DFT results

In1 Rh2 Y2 in P4/mbm, (301)-oriented surface
functional: DFT-r2SCAN
surface energy: 1.24 J/m²

Ir1 Nb1 Si1 in P-62m, (20-21)-oriented surface
functional: DFT-r2SCAN
surface energy: 2.32 J/m²

Ti2WSi2 in P4/mbm, (111) surface
functional: DFT-PBEsol
surface energy: 2.51 J/m²

Ba3 Cd1 Nb2 O9 in P-3m1, (0001)-oriented surface
functional: DFT-r2SCAN
surface energy: 1.08 J/m²

Co5 Ga2 Sm2 in R-3m, (01-18)-oriented surface
functional: DFT-r2SCAN
surface energy: 1.60 J/m²

Cu1 Te3 Y4 in Cmmm, (201)-oriented surface
functional: DFT-r2SCAN
surface energy: 0.53 J/m²

ordered ZnSe0.2S0.8 in I-4, (130)-oriented surface
functional: r2SCAN+rVV10
surface energy: 0.85 J/m²

Ac7 Rh5 in Cmcm, (011)-oriented surface
functional: DFT-r2SCAN
surface energy: 0.72 J/m²

PbTi2O6 in C2/m, (10-1) surface
functional: DFT-r2SCAN
surface energy: 0.84 J/m²

Ge5 La3 in Fdd2, (111)-oriented surface
functional: DFT-r2SCAN
surface energy: 0.88 J/m²

BaCa2Al2Si2 in Immm, (001) surface
functional: DFT-r2SCAN
surface energy: 0.60 J/m²

TiNb3Sn2C2 in P3m1, (0001) surface
functional: DFT-r2SCAN
surface energy: 1.78 J/m²